Computed values

| Compound | Case | Theory | Remark | Adsorption energy before reaction (negative if bound) [eV] | Reaction energy (from the separated reactants to the separated products) [eV] | Reaction energy (from the separated reactants to the separated products, at the best site found) [eV] | Reaction energy (from the separated reactants to the adsorbed products, before desorption) [eV] | Desorption energy of the gaseous product [eV] |
|---|---|---|---|---|---|---|---|---|
| α-cristobalite SiO2(101) with 4.9 single silanols per nm² | reaction O-H* + B(NMe2)3 → O-B(NMe2)2* + HNMe2 (first ligand exchange), 1.63 nm² cell | r2SCAN+rVV10 | not checked against measurements | -0.83 | -0.48 | -0.75 | -0.73 | 0.26 |